Computed values

formula  space group  case  theory  result
Al₅In₂N₇  I-4m2  -  PBEsol  average electron effective mass 0.24 m_e
Al4As3Sb  R3m  at 2 GPa  PBEsol  average electron effective mass 0.32 m_e
Na₃HF₂  C2/m  uniaxial strain ε = -0.8% along [100]  rev-vdW-DF2  average electron effective mass 1.03 m_e
SnTiSr₂O₆  P4/mbm  -  PBE  theoretical density 5.625 g/cc; mean nearest-neighbour distance 2.126 Å; length of lattice vector a 5.646 Å; c lattice constant 8.110 Å